DFT results

Compound; Space group; Case; Method; Remark; Result
InGaZnO₄ quenched into the amorphous state at 3 K ps⁻¹; -; random atom, pristine structure; HSE06 ΔSCF on r2SCAN geometries; "not checked against measurements; a learned potential made the glass"; "avg. ΔBE(O 1s) (64 sites, vs. mean O BE of the defect-free film) 0.01 eV; O 1s chemical shift with respect to the average O 1s binding energy in the defect-free film, lowest of 64 sites -0.84 eV; ΔBE(O 1s) relative to the O mean in the defect-free film (max of 64 sites) 0.99 eV; 1σ spread of the O 1s core-level binding-energy shift over 64 sites 0.43 eV; mean core-level binding-energy shift ΔEB of O 1s (8 sites bonded to 2 Ga and 1 Zn, zero at the O average of the defect-free film) 0.27 eV"
a-ZrO₂ on a-Al₂O₃; -; "O atom (bonded to 3 Zr at 2.02 to 2.21 Å; 2.3 Å from the defect's centre; 0.7 Å into the amorphous ZrO2 from the interface) at an O vacancy (charge 0; 1.8 Å into the amorphous ZrO2 from the interface) in a stack"; PBEsol ΔSCF on HSE06 geometries; "atoms' shifts narrowly missed their lab check; one small model of the interface"; "O 1s core-level shift relative to the same atom in the defect-free structure 0.09 eV; initial-state term of ΔEB(O 1s) relative to the same atom in the defect-free model 0.22 eV; core-hole screening contribution to the O 1s shift with respect to the same atom in the absence of the defect -0.13 eV"
pristine platinum (111) substrate; -; O atom (bonded to O, and to 2 Pt of the surface) of intact adsorbed O2, adsorbed at a surface density of 0.94 × 10¹⁴ per cm²; r2SCAN ΔSCF on r2SCAN+rVV10 geometries; not checked against measurements; "XPS chemical shift of O 1s vs. O bonded to 2 H in H₂O(g) (adsorbate-free surface work function added) -2.82 eV; initial-state O 1s binding energy shift (vs. O bound to 2 H in gaseous H₂O, work function of the adsorbate-free surface added) 3.84 eV; final-state (FS) term of the O 1s CLS (ref. O bound to 2 H in H₂O gas, adsorbate-free surface WF added) -6.66 eV"
a-In–Ga–Zn–O with cation ratio In:Ga:Zn = 1:2:1; -; "O atom (of a hydroxyl; neighbours Zn at 2.02 Å (which has 4 O), In at 2.22 Å (6 O), In at 2.28 Å (6 O); H at 0.989 Å; 0.99 Å from the defect) at interstitial H (charge -1; as a hydroxyl; nearest metals Zn at 2.3 Å, Ga at 2.6 Å, In at 2.7 Å, In at 2.7 Å and In at 2.8 Å)"; LAK ΔSCF on r2SCAN geometries; "a learned potential made the glass; metals trap two of the electrons, and in HSE06 such forms are almost never as stable as charge +1; includes a lasting rearrangement of the glass; without the cell's charged background, about 0.2 eV higher per unit of positive charge"; O 1s chemical shift in binding energy, referenced to the average of all O sites in the defect-free film 1.35 eV
SiO2 on Si0.5Ge0.5(001) strained to Si; -; "O atom (bonded to 1 Si at 1.53 Å; 0.0 Å from the defect's centre; 5.5 Å into the amorphous SiO2 from the interface) at an O dangling bond (backed by one Si) (charge -1; 5.5 Å into the amorphous SiO2 from the interface) in a stack"; HSE06 ΔSCF; "atoms' shifts narrowly missed their lab check; one small model of the interface; the alloy is an ordered stand-in"; O 1s core-level shift relative to the same atom in the defect-free structure -5.25 eV
Al₂O₃ on (001)-oriented Si; -; "O atom (bonded to 3 Al at 1.79 to 1.94 Å; 6.4 Å from the defect's centre; 2.8 Å into the amorphous Al2O3 from the interface) at an O vacancy with added 2 H (charge 0; 0.2 Å into the Si from the interface) in a stack"; HSE06 ΔSCF; "atoms' shifts narrowly missed their lab check; one small model of the interface; includes a wider rearrangement of the stack"; O 1s core-level shift relative to the same atom in the defect-free structure 0.07 eV
pristine palladium (111) substrate; -; O atom (bonded to C, and to Pd of the surface) of intact adsorbed HCOOH, adsorbed at a surface density of 0.95 × 10¹⁴ per cm²; PBEsol ΔSCF on r2SCAN+rVV10 geometries; not checked against measurements; O 1s BE shift (after adding the work function of the surface without adsorbates, reference: O attached to C in HCOOH vapor) -1.66 eV
HfO2/SiO2 on Si0.75Ge0.25(001) strained to Si; -; "O atom (bonded to 2 Si at 1.65 to 1.66 Å with an angle of 144°; 3.3 Å from the defect's centre; 2.8 Å into the amorphous SiO2 from the SiO2/HfO2 interface nearest the channel's lower face) at a Si dangling bond (backed by two Ge and one Si) with added S (charge -1; 0.2 Å into the Si0.75Ge0.25 from the Si0.75Ge0.25/SiO2 interface at the channel's lower face) in a stack"; PBEsol ΔSCF on HSE06 geometries; "atoms' shifts narrowly missed their lab check; one small model of the interface; the alloy is an ordered stand-in"; "EB(O 1s) − mean EB(O 1s, interior of defect-free a-SiO₂ on the upper channel face) -0.04 eV; initial-state part of the O 1s shift relative to the mean line inside the amorphous SiO₂ on the channel's upper face without the defect 0.37 eV; ΔEFS(O 1s) relative to the mean line in defect-free amorphous SiO₂ on the channel's upper face -0.41 eV"
SiO₂ on polar 4H-SiC surfaces; -; "O atom (bonded to 2 Si at 1.63 to 1.66 Å with an angle of 164°; 3.5 Å from the defect's centre; 1.0 Å into the amorphous SiO2 from the interface at the Si face (0001) of 4H-SiC) at an O vacancy with added F (charge 0; spin moment 1 μB; 1.0 Å into the amorphous SiO2 from the interface at the Si face (0001) of 4H-SiC) in a stack"; PBEsol ΔSCF on HSE06 geometries; "atoms' shifts narrowly missed their lab check; one small model of the interface; the mean of any spin-split line"; O 1s core-level shift relative to the same atom in the defect-free structure 0.04 eV
a-HfO₂ on a-InGaZnO₄; -; "O atom (bonded to 1 Zn at 1.96 Å and 2 Hf at 1.98 to 2.36 Å; 2.1 Å into the amorphous HfO2 from the interface) in a stack"; PBEsol ΔSCF on HSE06 geometries; "atoms' shifts narrowly missed their lab check; one small model of the interface"; "oxygen 1s binding energy minus its average over the interior of the amorphous HfO₂ layer -0.31 eV; initial-state shift ΔEB of the O 1s level relative to its mean in the interior of the amorphous HfO₂ -0.13 eV; final-state contribution to the O 1s core-level shift relative to the mean line inside the amorphous HfO₂ -0.18 eV"
bare monoclinic HfO2(001); -; O atom (bonded to C and Al, and to Hf of the surface) of intact adsorbed AlMe2(OiPr), coverage 0.95 per nm²; r2SCAN ΔSCF on r2SCAN+rVV10 geometries; "not checked against measurements; the surface is metastable, as it has a lower form; at best metastable, as a reacted form is lower; a bond of the surface opens"; "O 1s XPS chemical shift vs. the O atom bonded to C and Al in gas-phase dimethylaluminium isopropoxide (DMAI) 0.76 eV; initial-state part of the O 1s shift (relative to O bonded to C and Al in gaseous AlMe2(OiPr)) 2.23 eV; final-state (screening) part of the O 1s shift (relative to O bonded to C and Al in gaseous AlMe2(OiPr)) -1.47 eV"
a-InZnO (In:Zn = 1:2); -; "O atom (neighbours Zn at 1.84 Å (which has 3 O), Zn at 1.89 Å (4 O), In at 2.02 Å (5 O); 3.56 Å from the defect) at an O vacancy (charge 0; the missing O was bonded to 1 In and 3 Zn; nearest metals Zn at 1.7 Å, In at 2.4 Å, Zn at 2.4 Å, Zn at 2.7 Å and Zn at 3.0 Å)"; LAK ΔSCF on r2SCAN geometries; "not checked against measurements; a learned potential made the glass"; O 1s chemical shift in binding energy, referenced to the average of all O sites in the defect-free film 0.04 eV
m-ZrO₂; -; defect pair of interstitial fluorine and a hafnium atom occupying a zirconium lattice site (Fᵢ–Hf_Zr), charge -1, atom: O with 2 Zr at 2.07 Å, 1 Hf at 2.13 Å and 1 F at 2.45 Å, 2.1 Å from the defect; HSE06 ΔSCF on r2SCAN geometries; such values missed their lab check; "oxygen 1s core-electron binding energy minus its value at the same site in the defect-free lattice -0.27 eV; O 1s core-level shift with respect to the site-averaged pristine bulk value -0.52 eV"
wurtzite BeO; -; defect pair of a boron atom occupying a beryllium lattice site and a boron atom occupying a beryllium lattice site (B_Be–B_Be), charge 0, atom: O with 1 B at 1.40 Å and 2 Be at 1.57 to 1.58 Å, 1.4 Å from the defect; PBEsol ΔSCF on r2SCAN geometries; such values missed their lab check; O 1s core-level shift (CLS) referenced to the ideal bulk crystal -0.66 eV
SiO₂ on (001)-oriented Si; -; "O atom (bonded to 2 Si at 1.61 to 1.62 Å with an angle of 132°; 4.5 Å from the defect's centre; 0.5 Å into the amorphous SiO2 from the interface) at In on Si's site with added H (charge 0; 3.2 Å into the Si from the interface) in a stack"; PBEsol ΔSCF on HSE06 geometries; "atoms' shifts narrowly missed their lab check; one small model of the interface"; "O 1s binding energy shift relative to the average inside the defect-free amorphous SiO₂ -0.85 eV; initial-state term of the O 1s XPS chemical shift, measured from the mean peak position within the amorphous SiO₂ layer of the model without the defect 0.00 eV; final-state relaxation component of the oxygen 1s photoemission shift from the average line inside the amorphous SiO₂ before the defect is introduced -0.85 eV"
amorphous In-Ga-Zn oxide (In:Ga:Zn = 2:1:3); -; "O atom (neighbours Ga at 1.87 Å (which has 4 O), Zn at 2.00 Å (4 O), Zn at 2.01 Å (4 O), In at 2.23 Å (3 O); 3.14 Å from the defect) at an O vacancy holding one H (charge -1; as H on metal; the missing O was bonded to 2 In and 2 Zn; nearest metals Zn at 1.8 Å, Zn at 1.9 Å, In at 2.4 Å, In at 3.1 Å and Zn at 3.5 Å)"; r2SCAN ΔSCF; "not checked against measurements; a learned potential made the glass; the structure isn't a minimum in HSE06; it may ionize in a larger cell; metals trap two of the electrons, and in HSE06 such forms are almost never as stable as charge +1; without the cell's charged background, about 0.2 eV higher per unit of positive charge"; O 1s chemical shift in binding energy, referenced to the average of all O sites in the defect-free film -0.02 eV
a-Al₂O₃ on a-In₃GaZn₂O₈; -; "O atom (bonded to 2 Al at 1.77 to 1.87 Å and 1 In at 2.16 Å; 2.4 Å from the defect's centre; 0.6 Å into the amorphous Al2O3 from the interface) at an O vacancy (charge 0; 0.4 Å into the amorphous Al2O3 from the interface) in a stack"; PBEsol ΔSCF on HSE06 geometries; "atoms' shifts narrowly missed their lab check; one small model of the interface"; "O 1s core-level shift relative to the same atom in the defect-free structure -0.07 eV; initial-state term of ΔEB(O 1s) relative to the same atom in the defect-free model 0.02 eV; core-hole screening contribution to the O 1s shift with respect to the same atom in the absence of the defect -0.09 eV"
α-cristobalite SiO2(101) with 4.9 single silanols per nm²; -; "O atom (in a molecule with no bond to the surface; bonded to C; one of 6 alike) of intact adsorbed dicobalt hexacarbonyl tert-butylacetylene, coverage 0.61 per nm²"; HSE06 ΔSCF on r2SCAN+rVV10 geometries; not checked against measurements; core-level O 1s binding-energy shift (relative to O bonded to C in gaseous CCTBA) -0.39 eV
amorphous In-Ga-Zn oxide (In:Ga:Zn = 1:3:6); -; "O atom (neighbours Ga at 1.93 Å (which has 4 O), Zn at 1.97 Å (4 O), Zn at 1.99 Å (3 O), In at 2.16 Å (5 O); 2.54 Å from the defect) at an O vacancy (charge +2; the missing O was bonded to 1 Ga and 3 Zn; nearest metals Zn at 2.0 Å, Zn at 2.5 Å, Zn at 2.8 Å, Zn at 2.8 Å and Ga at 3.0 Å)"; r2SCAN ΔSCF; "not checked against measurements; a learned potential made the glass; includes a lasting rearrangement of the glass; without the cell's charged background, about 0.2 eV higher per unit of positive charge"; O 1s chemical shift in binding energy, referenced to the average of all O sites in the defect-free film 1.16 eV
metal–insulator–metal stack of o-Hf₀.₅Zr₀.₅O₂ and two W(001) contacts, enriched in oxygen by 6.0 atoms per nm²; -; "O atom (bonded to 2 Zr at 2.06 to 2.49 Å and 2 Hf at 2.16 to 2.23 Å; 2.3 Å from the defect's centre; 4.3 Å into the orthorhombic Hf0.5Zr0.5O2 from the electrode's outer plane that the polarization points towards) at an O vacancy (2.1 Å into the orthorhombic Hf0.5Zr0.5O2 from the electrode's outer plane that the polarization points towards) in a stack"; r2SCAN ΔSCF; "atoms' shifts narrowly missed their lab check; one small model of the interface; the stack has a lower, rebuilt form"; O 1s core-level shift relative to the same atom in the defect-free structure 0.54 eV
amorphous In₂O₃ (a-In₂O₃); -; O atom (neighbours In at 2.16 Å (which has 5 O), In at 2.17 Å (5 O), In at 2.21 Å (5 O), In at 2.22 Å (6 O)), sample 6, generated by quenching, no defect introduced; LAK ΔSCF on r2SCAN geometries; "not checked against measurements; a learned potential made the glass"; O 1s chemical shift in binding energy, referenced to the average of all O sites in the defect-free film 0.68 eV
a-HfO₂ on a-InGaZn₄O₇; -; "O atom (bonded to 3 Hf at 2.00 to 2.77 Å and 1 Zn at 2.07 Å; 2.3 Å from the defect's centre; 3.6 Å into the amorphous HfO2 from the interface) at an O vacancy (charge 0; 3.1 Å into the amorphous HfO2 from the interface) in a stack"; r2SCAN ΔSCF on HSE06 geometries; "atoms' shifts narrowly missed their lab check; one small model of the interface; includes a wider rearrangement of the stack"; O 1s core-level shift relative to the same atom in the defect-free structure -0.44 eV
HfSiO4; I41/amd; Ti on Hf's site next to a vacancy of O, charge 0, atom: O with 1 Si at 1.66 Å, 1 Ti at 2.06 Å and 1 Hf at 2.22 Å, 2.1 Å from the defect; PBEsol ΔSCF on r2SCAN geometries; such values missed their lab check; O 1s core-level shift (CLS) referenced to the ideal bulk crystal 0.04 eV
bare Ru(0001); -; "O atom (bonded to C, and to Ru of the surface; one of 2 alike) of intact adsorbed Co(CO)3(NO), coverage 0.99 per nm²"; RPBE ΔSCF on r2SCAN+rVV10 geometries; "not checked against measurements; partly dissociated, with a bond stretched by over 18%"; O 1s BE shift (after adding the work function of the surface without adsorbates, reference: O attached to C in Co(CO)₃(NO) vapor) -3.96 eV